Task: estimate the PBE result for CuO$_6$Sn$_2$Zn (R3).
Answer: E$_f$ -1.25 eV atom⁻¹

Task: estimate the r2SCAN result for CdHgSTe (P4/mmm) (cell parameters taken from GeHgSTe).
Answer: density of states within about 0.2 eV of the Fermi energy 0.192 states/eV per atom

Q: What does revTPSS give for AlBiO$_3$ (R3m) ((0001) in-plane biaxial strain of -1.2%)?
A: The V/N is 10.8 Å^3/atom.

Task: estimate the MACE-MPA-0 (machine-learned potential) result for Ba$_2$O$_6$SbTa (P4/mmm).
Answer: E$_f$ -2.62 eV atom⁻¹

Task: estimate the PBE result for zinc-blende CHf.
Answer: calculated density 9.882 g cm⁻³, average nearest-neighbor distance ⟨d$_{NN}$⟩ 2.182 Å, a-axis length 5.040 Å and minimum distance from Hf to any other atom 2.182 Å
In experiments on CHf (cubic, Fm-3m), the density is 12.76 g/cm³ (theoretical density).

Q: What does PBE give for PbAl2SnO6 (P4/mmm)?
A: The second-order elastic constant C$_{33}$ is 290.6 GPa and the second-order elastic constant C$_{44}$ is 4.90 GPa.

Task: estimate the PBE result for Ba2Ca3Co2Sb6 (Pbam).
Answer: net spin moment 0.20 μB/atom

Task: estimate the PBE+D3(BJ) result for InSbSe2Te (R3m) (on the lattice of BiSbSe2Te).
Answer: lowest optical-branch frequency at the BZ center (negative for an imaginary mode) 37.41 cm-1

Q: What does PBE give for HfMoN$_2$ (P$\bar{6}$) (uniaxial strain ε = +1% along [0001])?
A: The a-axis length is 5.262 Å, the cell parameter along the c axis is 5.918 Å, the calculated density is 10.62 g cm⁻³, the average nearest-neighbor distance ⟨d$_{NN}$⟩ is 2.071 Å, the shortest center-to-vertex distance in the Mo coordination polyhedron is 2.000 Å and the maximum distance from Mo to its first-shell neighbors is 2.191 Å.

Q: What does r2SCAN give for TaNb3S8 (Cmmm)?
A: The density of states within about 0.4 eV of the Fermi energy is 0.528 states/eV per atom.

Task: estimate the r²SCAN+rVV10 result for CPtSiSn (R3m) (at 4 GPa).
Answer: lowest optical-branch frequency at the BZ center (negative for an imaginary mode) 96.94 cm-1

Q: What does PBE give for BC$_2$Hf$_2$Zr (P3m1)?
A: The E$_f$ is -0.81 eV atom⁻¹.